Within r2SCAN, tetragonal Mg3MnTe4 (space group P-4m2) is found to have a cutoff MFP giving half of the total lattice thermal conductivity at room temperature by the BTE with the r2SCAN meta-GGA of 180.3 nm, a r2SCAN BTE 4ph share of heat-carrying phonon scattering at room temperature of 19.7 % and a κ_L/κ_L,bulk for a grain size of 50 nm (r2SCAN, 300 K) of 30.7 %.